DFT results

zinc-blende AlAs, Mo_{Al} center, charge +1, 2 unpaired electrons by DFT-HSE06 → Mo self-force constant (same in all directions) 14.2 eV/Å²
zinc-blende BP, Mo_{B} center, charge +1, 2 unpaired electrons by DFT-PBEsol (remark: from a small supercell, whose images affect the defect strongly) → Mo self-force constant (same in all directions) 21.7 eV/Å²
cubic C (Fd-3m, #227), Mo_{C} center, charge +1, 1 unpaired electron by DFT-r2SCAN (remark: rough, as its electronic state depends on the k-points) → on-site spring constant k_min of molybdenum in the most compliant direction 33.3 eV/Å², intermediate principal value of the onsite force-constant tensor Φii of the molybdenum atom 45.1 eV/Å², largest eigenvalue of the on-site force-constant matrix of Mo 46.1 eV/Å²
w-AlN, Mo_{i} center, neutral by DFT-HSE06 (remark: from a small supercell, whose images affect the defect strongly) → on-site spring constant k_min of molybdenum in the most compliant direction 29.4 eV/Å², intermediate principal value of the onsite force-constant tensor Φii of the molybdenum atom 51.8 eV/Å², largest eigenvalue of the on-site force-constant matrix of Mo 51.8 eV/Å²
diamond cubic Si, Mo_{Si} center, neutral, 2 unpaired electrons by DFT-PBEsol (remark: from a small supercell, whose images affect the defect strongly) → Mo self-force constant (same in all directions) 13.5 eV/Å²
wurtzite ZnO, Mo_{Zn} center, charge +4 by DFT-r2SCAN (remark: rough, as a distortion around the defect is nearly unstable) → on-site spring constant k_min of molybdenum in the most compliant direction 48.6 eV/Å², intermediate principal value of the onsite force-constant tensor Φii of the molybdenum atom 54.3 eV/Å², largest eigenvalue of the on-site force-constant matrix of Mo 54.3 eV/Å²